Relaxed structures from a DFT study of the gas-phase ligand exchange WBr5 + BCl3 → WBr4Cl + BBrCl2

They can include metastable forms and fragments. Learned potentials proposed many of the starting structures.

An intermediate (1 B, 5 Br, 3 Cl and 1 W atoms, doublet), relaxed in ωB97X-D3(BJ):
10
pbc="F F F"
W 0.905 0.907 0.358
Br -0.529 0.212 -1.728
Br 2.424 -0.771 -0.447
Br 1.966 2.737 -0.744
Br -1.07 2.113 0.997
Br 2.011 1.189 2.461
Cl -0.874 -2.911 -1.232
B -1.344 -1.349 -0.525
Cl -0.412 -1.094 1.158
Cl -3.079 -1.032 -0.297
